Calculated properties

Crystal	Symmetry	Theory	K<sub>0</sub> [GPa]
WMoTe<sub>2</sub>Se<sub>2</sub>	P-3m1	r²SCAN+rVV10	46
Ba4MgSn3O12	Im-3m	r2SCAN	131
X2-scandium oxyorthosilicate	-	r2SCAN	134
MgHg4Se5	P3m1	r²SCAN+rVV10	52
MnSb<sub>4</sub>O<sub>12</sub>	P1	r²SCAN+U	126
AgMgRuF<sub>6</sub>	P-31c	r2SCAN	56
Ca<sub>3</sub>Cu<sub>4</sub>Si<sub>2</sub>	C2/m	r2SCAN	59
Sc<sub>2</sub>TiIn<sub>3</sub>	Cmmm	r2SCAN	78
Mn2Ni3Ge	R-3m	r2SCAN	155
La<sub>2</sub>AlRhO<sub>6</sub>	Fm-3m	r2SCAN	209
YZn<sub>2</sub>Al<sub>2</sub>	I4/mmm	r2SCAN	89
PrCuGa3	I4mm	r2SCAN	90
La3Te2S	P-3m1	r²SCAN+rVV10	67
Cu2CdSiTeSe3	Cm	r2SCAN	63
ScZr<sub>6</sub>In	P-6m2	r2SCAN	90
C<sub>18</sub>H<sub>28</sub>MnN<sub>6</sub>O<sub>2</sub>S<sub>2</sub>	P-1	r²SCAN+rVV10	12